DFT results

tetragonal erbium iron silicide (ErFe2Si2) (space group I4/mmm), -1% biaxial strain in the (001) plane | SevenNet-l3i5 (machine-learned potential) | total energy per atom referenced to zero strain 2.034 meV per atom | mean in-plane stress σ_∥ (positive = tensile) -2.151 GPa
CsK2Rb2F5 (space group C2/m), -2% uniaxial strain along [001] | r²SCAN+D3(BJ)-ATM | total energy per atom referenced to zero strain 0.685 meV per atom | longitudinal stress in uniaxial tension (+) or compression (−) -0.495 GPa
monoclinic ordered Zn0.5Hg0.5Se (space group Cm), +1% uniaxial strain along [001] | DFT-PBEsol | total energy per atom referenced to zero strain 0.426 meV per atom | longitudinal stress in uniaxial tension (+) or compression (−) 0.544 GPa
epsilon-indium monoselenide (space group P-6m2), +1.5% uniaxial strain along [11-20] | vdW-DF3-opt2 | total energy per atom referenced to zero strain 0.993 meV per atom | longitudinal stress in uniaxial tension (+) or compression (−) 0.743 GPa
rhombohedral ordered GeSe0.5Te0.5 (space group R3m), +3% uniaxial strain along [1-100], other dimensions held | rVV10 | total energy per atom referenced to zero strain 4.914 meV per atom | longitudinal stress in uniaxial tension (+) or compression (−) 1.791 GPa
tetragonal calcium tin telluride (CaSnTe2) (space group P4/mmm), -4.5% biaxial strain in the (001) plane | SOGGA11 | total energy per atom referenced to zero strain 64.44 meV per atom | mean in-plane stress σ_∥ (positive = tensile) -7.936 GPa
GaAl7N8 (space group Cmmm), +1% biaxial strain in the (001) plane | PET-OMat-S (machine-learned potential) | total energy per atom referenced to zero strain 3.315 meV per atom | mean in-plane stress σ_∥ (positive = tensile) 6.141 GPa
Ru2NiAl3 (space group P-3m1), +3% biaxial strain in the (0001) plane | SevenNet-0 (machine-learned potential) | total energy per atom referenced to zero strain 20.27 meV per atom | mean in-plane stress σ_∥ (positive = tensile) 8.173 GPa
tetragonal Ba2BrInO3 (space group P4/nmm), +1% biaxial strain in the (001) plane | r²SCAN+D3(BJ) | total energy per atom referenced to zero strain 1.881 meV per atom | mean in-plane stress σ_∥ (positive = tensile) 1.500 GPa
orthorhombic BeFH (space group I212121), -2% biaxial strain in the (100) plane | rVV10 | total energy per atom referenced to zero strain 2.447 meV per atom | mean in-plane stress σ_∥ (positive = tensile) -1.468 GPa
trigonal C2HfSi (space group P3m1), +1% uniaxial strain along [0001], other dimensions held | DFT (r2SCAN) | total energy per atom referenced to zero strain 1.039 meV per atom | longitudinal stress in uniaxial tension (+) or compression (−) 2.631 GPa
alpha′-Ag3In, +0.5% uniaxial strain along [111] | DFT (r2SCAN) (remark: doubtful: the k-mesh, or the interpolation on it, may be too coarse) | total energy per atom referenced to zero strain -0.027 meV per atom | longitudinal stress in uniaxial tension (+) or compression (−) 0.110 GPa
orthorhombic ordered In0.25Ga0.5Al0.25Sb (space group Amm2), -2% biaxial strain in the (100) plane | DFT-PBEsol | total energy per atom referenced to zero strain 7.588 meV per atom | mean in-plane stress σ_∥ (positive = tensile) -2.041 GPa
cubic tungsten (space group Pm-3n), -0.5% uniaxial strain along [110] | EAM (force field) | total energy per atom referenced to zero strain 0.236 meV per atom | longitudinal stress in uniaxial tension (+) or compression (−) -1.008 GPa
NbNi4Ga (space group C2/m), +2% biaxial strain in the (010) plane | SevenNet-0 (machine-learned potential) | total energy per atom referenced to zero strain 3.016 meV per atom | mean in-plane stress σ_∥ (positive = tensile) 1.843 GPa
tetragonal ordered AgBr0.2I0.8 (space group I4/mmm), -1% biaxial strain in the (110) plane | AM05 | total energy per atom referenced to zero strain 1.363 meV per atom | mean in-plane stress σ_∥ (positive = tensile) -0.833 GPa